Computed values

α-cristobalite SiO2(101) with 4.9 single silanols per nm², gain peak (mostly the O-H stretch of OH bonded to Ru and Si) in the infrared difference spectrum (after less before, reacting groups only, field normal to the surface, 20 cm-1 line width) of the step O-Ru(C5H5)* + H2O → O-Ru(OH)* + CpH (earlier: RuCp2 binds at O-H and loses Cp as CpH), 1.6 nm² cell | r2SCAN+rVV10 (remark: such values missed their lab check in r2SCAN+rVV10; the product may have lower forms) | harmonic wavenumber: 3691 cm-1